First-principles data

Q: What does transition-state theory on optB88-vdW//r²SCAN+rVV10 give for the reaction OMe* + SiMe3(NMe2) → NMe2* + SiMe3(OMe) (SiMe3(NMe2) = (dimethylamino)trimethylsilane) on α-cristobalite SiO2(101) slab terminated with OCH3 at 4.9 groups/nm² (A = 1.63 nm², P = 10 Pa) (remark: r2SCAN+rVV10 missed its lab check on sticking probabilities; a lower, reacted state exists)?
A: The Arrhenius activation energy of the reaction from the adsorbed state (250 °C) is 1.87 eV, the log10 of the rate constant of the reaction from the adsorbed state in s⁻¹ (250 °C) is -9.2, the log10 of the reverse rate constant in s⁻¹ (250 °C) is -8.9 and the log10 of the reaction probability per collision (250 °C) is -21.7.

Task: estimate the rev-vdW-DF2 result for the reaction Mo((CH3)3CN)2Cl2(g) + 3 H2(g) → Mo(s) + 2 CH3CN(g) + 4 CH4(g) + 2 HCl(g) (remark: this method missed its lab check, putting depositions too far uphill).
Answer: electronic reaction energy 1.48 eV, reaction free energy with each gas at 1 bar (200 °C) -1.65 eV, reaction free energy with each gas at 1 bar (300 °C) -2.28 eV and reaction free energy with each gas at 1 bar (400 °C) -2.90 eV

Q: What does HSE06 on r²SCAN geometries give for a Ga atom (neighbours O at 1.81, 1.85, 1.85 and 1.93 Å; nearest metal Zn at 2.88 Å; 6.28 Å from the defect) at an O vacancy holding one H (charge 0; as H on metal; the missing O was bonded to 1 In, 1 Ga and 1 Zn; nearest metals Zn at 1.8 Å, In at 2.4 Å, Ga at 2.8 Å, In at 3.2 Å and Zn at 3.4 Å) in low-density amorphous InGaZnO4 (5.53 g/cm³) (remark: not checked against measurements; a learned potential made the glass; it may ionize in a larger cell; this method's Ga and In couplings were 30 to 70% too small in two measured radicals; the isotropic part lacks core polarization; this form is never the stable one in HSE06)?
A: The isotropic ⁶⁹Ga hyperfine coupling is 57.5 MHz, the principal ⁶⁹Ga hyperfine value (smallest in size) is 55.8 MHz, the principal ⁶⁹Ga hyperfine value (middle in size) is 56.2 MHz and the principal ⁶⁹Ga hyperfine value (largest in size) is 60.6 MHz.

Q: What does r²SCAN+rVV10 give for the etch step (*Si)(*SiH)2SiH + Cl2(g) → (*Si)(*SiH)2SiCl + HCl(g) (Cl2 replacing H) on Si(110), with one H on each top Si atom (1.25 nm² cell)?
A: The zero-point correction to the reaction energy (from the separated reactants to the separated products) is -0.02 eV.